DFT results

1. HfO2-covered Si(001), O atom (bonded to 3 Hf at 2.00 to 2.17 Å; 2.4 Å from the defect's centre; 7.1 Å into the amorphous HfO2 from the other interface) at an O vacancy (charge 0; 6.6 Å into the amorphous HfO2 from the interface) in a stack: HSE06 ΔSCF (remark: atoms' shifts narrowly missed their lab check; one small model of the interface) EB(O 1s, with defect) − EB(O 1s, same atom without defect) 0.48 eV
2. a 6-atom Mn cluster on Ta(110), lowest form found, unreacted with the surface: GGA-PBEsol (remark: the same calculation in r2SCAN+rVV10 missed its lab check; its magnetic state differs between methods) average adatom–adatom binding energy per atom of the cluster, isolated-adatom reference (positive = attractive) 0.29 eV, energy cost of splitting off one atom as an isolated adatom 0.55 eV, mean adsorption energy per atom relative to free atoms (positive = exothermic) 4.10 eV, E_frag (4 + 2 atoms, fragments adsorbed) 0.79 eV, E_frag (3 + 3 atoms, fragments adsorbed) 0.73 eV
3. Ga-Zn-O in the amorphous phase (Ga:Zn at. ratio 2:1), O atom (neighbours Ga at 1.84 Å (which has 4 O), Ga at 1.84 Å (4 O), Ga at 1.87 Å (4 O); 3.92 Å from the defect) at an O vacancy holding one H (charge +1; as H on metal; the missing O was bonded to 2 Ga and 1 Zn; nearest metals Ga at 1.8 Å, Zn at 2.1 Å, Ga at 2.7 Å, Ga at 3.6 Å and Ga at 3.6 Å): r2SCAN ΔSCF (remark: not checked against measurements; a learned potential made the glass; without the cell's charged background, about 0.2 eV higher per unit of positive charge) O 1s chemical shift in binding energy, referenced to the average of all O sites in the defect-free film 0.81 eV
4. MoP in P-6m2, #187, vacancy-mediated migration of Fe, replacing molybdenum, with a molybdenum-site vacancy as its partner: RPBE on r2SCAN geometries magnetic moment of Fe at the transition state 1.56 Bohr magnetons
5. clean Ti(0001) single-crystal surface, ordered monolayer of the thiol C6H6S (R-SH → RS* + ½ H2, R = phenyl), surface density 3.37 molecules per nm², 1 in each cell: BEEF-vdW on rev-vdW-DF2 geometries (remark: this kind of calculation missed its lab check; r2SCAN+rVV10's magnetism here may be an artefact; such changes were mostly too negative; a ring has leant over, and binds through its carbons; without spin, though the layer may be magnetic) work-function modification Δϕ due to the coating -0.87 eV
6. Si-site vacancy close to the SiO2/4H-SiC interface, model 4 with SiO2 on both polar faces, C-coordinated site (CN = 4) in 4H-SiC, d = 6.4 Å from interface 2, (000-1) C face in contact with SiO2: HSE (remark: one site in one model; this method missed its lab check) vertical (-1 → -2) level relative to the valence band maximum of 4H-SiC 2.83 eV, Franck-Condon shift in the final state of the -1 → -2 charge transition 0.38 eV, vertical (-2 → -1) level relative to the valence band maximum of 4H-SiC 2.08 eV, Franck-Condon shift in the final state of the -2 → -1 charge transition 0.37 eV, configuration coordinate displacement ΔQ for the -1/-2 transition 1.0 amu^½ Å
7. 2H-WSe2 in P6_3/mmc, #194, vacancy on the W sublattice (V_W), spin magnetic moments of 2 and 3 μB in charge states 0 and -1, respectively, metastable in charge state 0: r²SCAN (remark: the spin is unsure; such values missed their lab check) relaxation energy in charge state 0, from the equilibrium geometry of charge state -1 0.07 eV, dimensionless Huang–Rhys coupling constant S for the defect relaxing in charge state 0 from its charge -1 geometry 7.9, effective harmonic phonon energy of the q = 0 potential energy curve in the 0/-1 configuration coordinate diagram 9 meV, relaxation energy in charge state -1, from the equilibrium geometry of charge state 0 0.06 eV, dimensionless Huang–Rhys coupling constant S for the defect relaxing in charge state -1 from its charge 0 geometry 7.0, effective harmonic phonon energy of the q = -1 potential energy curve in the 0/-1 configuration coordinate diagram 9 meV
8. gas-phase dissociation AsMe2(OiPr)⁻ → AsMe(OiPr)⁻ + CH3: ωB97M-V//ωB97X-D3(BJ) (remark: not checked against measurements; the ion is at best metastable) dissociation energy at 0 K 1.28 eV
9. HfO2 in Pca21, F on O's site next to Ti on Hf's site, charge -1, spin 1, on the O site with 3 Hf at a mean 2.10 Å, about C1 symmetry, nucleus: O with 3 Hf at 2.10 to 2.16 Å and 1 Ti at 2.16 Å, 2.16 Å from the atom with the most spin: HSE (remark: the electron may be partly the host's own) oxygen-17 hyperfine interaction tensor eigenvalue closest to zero 1.47 MHz, ¹⁷O HFC principal value Aii (second largest in magnitude) 2.18 MHz, ¹⁷O A-tensor eigenvalue of largest magnitude 3.48 MHz, core-polarization contribution to the ¹⁷O isotropic hyperfine coupling constant 0.31 MHz
10. fivefold site of GaF3(01-12), ligand transfer F* + SiCl4 → Cl* + SiFCl3, which hands Cl to a top Ga atom (originally bonded to 5 F; already with 2 Cl in place of as many F), cell area 2.01 nm²: ωB97M-V//r2SCAN+rVV10 (remark: not checked against measurements; other bonds change too; the ligand ends on another atom) E_rxn, isolated reactants to isolated products -0.89 eV, product desorption energy 0.18 eV
11. monoclinic (P21/c) ZrO2 with Sc on 12.5% of the cation sites and compensating vacancies on 3.12% of the O sites, clamped to the polar phase's (001) plane at +2% biaxial strain, in its own lowest orientation, one quasi-random Zr28Sc4O62 cell: DFT-LDA (remark: not checked against measurements; the polar phase is strongly distorted) energy referenced to the polar Pca21 film -60.1 meV per formula unit
12. uncovered (0001) face of ruthenium, band of the Al-C stretch of CH3 bonded to Al (one mode per cell) at the reacting site before the step AlMe2* → AlMe* + Me* (earlier: AlMe3 monomer dissociates at its bond to Me), simulation cell of 1.0 nm²: r2SCAN+rVV10 (remark: not checked against measurements; one Me had left the Al atom beforehand, which the equation doesn't show; other bonds also changed, which the equation doesn't show) infrared band strength per cell for out-of-plane polarisation 30 km/mol